DFT results

Zn2Hg3Se5 in Cm, Bi incorporated on the Hg sublattice (Bi_Hg) (site 2 of 3), 1 out of 9
functional: DFT (r2SCAN)
remark: doubtful
ΔE_sub: 0.51 eV

Pt3Nb2S8Se2 in P-3m1, As incorporated on the Se sublattice (As_Se), 1 out of 6
functional: HSE06+D3(BJ)
ΔE_sub: 0.82 eV

Zr2Be17 in R-3m, Y incorporated on the Zr sublattice (Y_Zr), 1 out of 4
functional: hybrid DFT (HSE06)
remark: doubtful: it includes the strain energy of another functional's geometry
ΔE_sub: 1.06 eV

PuAl2 in Fd-3m, Hf substituting for Pu, 1 in 16
functional: DFT (r2SCAN)
remark: doubtful: the cell isn't fully relaxed
ΔE_sub: -1.08 eV

Ga5Ag2Mg in Pbam, Zn incorporated on the Ga sublattice (Zn_Ga) (site 2 of 3), 1 out of 20
functional: DFT (LDA)
remark: doubtful: it includes the strain energy of another functional's geometry
ΔE_sub: -0.02 eV

CuYSrSeTe2 in Cmcm, Hg incorporated on the Cu sublattice (Hg_Cu), 1 out of 6
functional: DFT (r2SCAN)
ΔE_sub: 1.39 eV

CrF5 in C2/c, Cl substituting for F (site 2 of 3), 1 in 30
functional: hybrid DFT (HSE06)
remark: doubtful: it includes the strain energy of another functional's geometry
ΔE_sub: 1.78 eV

GaCr2C MAX phase in P63/mmc, Co incorporated on the Cr sublattice (Co_Cr), 1 out of 16
functional: MACE-MPA-0 (machine-learned potential)
ΔE_sub: 0.48 eV

WVN2 in P3m1, Ti incorporated on the vanadium sublattice (Ti_V) (site 3 of 3), 1 out of 12
functional: MACE-MPA-0 (machine-learned potential)
ΔE_sub: -1.33 eV

MoTaS3Se in P3m1, As incorporated on the Se sublattice (As_Se) (next to 3 Ta), 1 out of 6
functional: HSE06+D3(BJ)
remark: doubtful: it includes the strain energy of another functional's geometry
ΔE_sub: 1.91 eV

Ca2MnPd3As4 in P-4m2, Cd substituting for Ca, 1 in 8
functional: DFT-PBEsol
ΔE_sub: 2.94 eV

CrK3O8 in I-42m, Ba incorporated on the K sublattice (Ba_K) (12-fold site), 1 out of 6
functional: hybrid DFT (HSE06)
ΔE_sub: -1.59 eV

4H-SnS2, Pt incorporated on the Sn sublattice (Pt_Sn), 1 out of 8
functional: MS-PBEl
remark: doubtful: it includes the strain energy of another functional's geometry
ΔE_sub: -0.02 eV

Al2ZnAu4La in R-3m, Sn incorporated on the Zn sublattice (Sn_Zn), 1 out of 4
functional: MACE-MPA-0 (machine-learned potential)
ΔE_sub: 0.79 eV

Sn3Au2Pt in R-3c, Ge incorporated on the Sn sublattice (Ge_Sn), 1 out of 12
functional: DFT-PBEsol
ΔE_sub: 0.50 eV

AgNi2IrO6 in R3, F incorporated on the O sublattice (F_O) (4-fold site), 1 out of 24
functional: DFT (r2SCAN)
remark: doubtful
ΔE_sub: -1.50 eV

Zr3Hf5C8 in P3m1, Ta incorporated on the Zr sublattice (Ta_Zr) (site 2 of 3), 1 out of 9
functional: hybrid DFT (HSE06)
remark: doubtful: it includes the strain energy of another functional's geometry
ΔE_sub: 0.50 eV

MoO3-II in P21/m, Ru substituting for Mo, 1 in 8
functional: DFT (r2SCAN)
remark: doubtful: it includes the strain energy of another functional's geometry
ΔE_sub: 5.56 eV

wurtzite AlN, Ir incorporated on the Al sublattice (Ir_Al), 1 out of 24
functional: r2SCAN-L
remark: doubtful: it includes the strain energy of another functional's geometry
ΔE_sub: 7.43 eV

AlPtHf in P-62c, Ni incorporated on the Pt sublattice (Ni_Pt) (9-fold site), 1 out of 12
functional: OFR2
remark: doubtful: it includes the strain energy of another functional's geometry
ΔE_sub: 1.14 eV

Pd5GaP in P4/mmm, In substituting for Ga, 1 in 4
functional: DFT (r2SCAN)
ΔE_sub: -0.07 eV

ScYLa2O6 in R3, Ba incorporated on the La sublattice (Ba_La) (site 2 of 2), 1 out of 6
functional: MACE-MPA-0+D3(BJ) (machine-learned potential)
ΔE_sub: 3.10 eV

alpha-PbO2-type MgF2, Bi incorporated on the Mg sublattice (Bi_Mg), 1 out of 8
functional: optPBE-vdW
remark: doubtful: it includes the strain energy of another functional's geometry
ΔE_sub: 7.22 eV

V2MgO4 in I41/amd, Pb incorporated on the vanadium sublattice (Pb_V), 1 out of 8
functional: DFT (r2SCAN)
remark: doubtful: the reference from which the result counts may be unsound
ΔE_sub: 5.28 eV

CaSb in P-62m, Si incorporated on the Sb sublattice (Si_Sb) (site 2 of 2), 1 out of 18
functional: r2SCAN+D3(BJ)
ΔE_sub: 1.91 eV

Cu3Sn in P63/mmc, Y substituting for Sn, 1 in 6
functional: DFT-PBEsol
remark: doubtful
ΔE_sub: -0.04 eV

spinel GeCu2O4, Se incorporated on the O sublattice (Se_O), 1 out of 16
functional: DFT-PBEsol
remark: doubtful: it relaxed to a cell whose proportions differ from the given one's by over 8%
ΔE_sub: 2.71 eV

Ni2HfSi2 in I4/mmm, Cu incorporated on the Si sublattice (Cu_Si), 1 out of 10
functional: hybrid DFT (HSE06)
ΔE_sub: 2.22 eV

ZnAu2PtSc4 in R-3m, Ga incorporated on the Pt sublattice (Ga_Pt), 1 out of 4
functional: SevenNet-0 (machine-learned potential)
ΔE_sub: 1.32 eV

Sb2Se2Te in R-3m, As incorporated on the Sb sublattice (As_Sb), 1 out of 14
functional: SevenNet-0 (machine-learned potential)
remark: doubtful: it includes the strain energy of another functional's geometry
ΔE_sub: 0.43 eV

romarchite (SnO), Br incorporated on the O sublattice (Br_O), 1 out of 16
functional: hybrid DFT (HSE06)
remark: doubtful: it includes the strain energy of another functional's geometry
ΔE_sub: 3.67 eV

Ga8P3As2Sb3 in P3m1, Si incorporated on the Ga sublattice (Si_Ga) (next to 1 P and 3 Sb), 1 out of 24
functional: DFT (r2SCAN)
ΔE_sub: 1.22 eV